First-principles data

compound  symmetry  system  theory  remark  result
C8 Si7 Ta1  R3m, no. 160  [0001] axis strained uniaxially by +0.8%  PET-MAD-S 1.6 (machine-learned potential)  -  strain-induced change in total energy 0.945 meV per atom; longitudinal stress in uniaxial tension (+) or compression (−) 3.609 GPa
Ag6InSi  P4/mmm  +1% biaxial strain in the (001) plane  PET-OMat-S (machine-learned potential)  -  strain-induced change in total energy 0.484 meV per atom; average in-plane stress (tensile positive) 0.267 GPa
In2AlAsSb2  Pm  +1% biaxial strain in the (010) plane  r²SCAN+SOC  -  strain-induced change in total energy 1.994 meV per atom; average in-plane stress (tensile positive) 1.007 GPa
Ag2Na2Cl3Br  Pmm2  +0.8% biaxial strain in the (001) plane  PET-OMAD-S (machine-learned potential)  -  strain-induced change in total energy 0.464 meV per atom; average in-plane stress (tensile positive) 0.423 GPa
Ga4Al2P3As3  P3m1  -1% uniaxial strain along [11-20]  GFN1-xTB (tight binding)  -  strain-induced change in total energy 0.615 meV per atom; longitudinal stress in uniaxial tension (+) or compression (−) -0.913 GPa
Cd3Hg2Zn2Te7  R3m  +1.5% biaxial strain in the (0001) plane  CHGNet 0.3.0 (machine-learned potential)  -  strain-induced change in total energy 0.689 meV per atom; average in-plane stress (tensile positive) 0.221 GPa
WMoO6  P4cc  +1% biaxial strain in the (001) plane  SevenNet-0 (machine-learned potential)  doubtful  strain-induced change in total energy 0.802 meV per atom; average in-plane stress (tensile positive) 1.542 GPa
Cd1 Mg4 S4 Te1  R3m, no. 160  +2% equibiaxial strain in (0001), other strain components zero  PET-OMAD-S+D3(BJ) (machine-learned potential)  -  strain-induced change in total energy 7.010 meV per atom; average in-plane stress (tensile positive) 2.242 GPa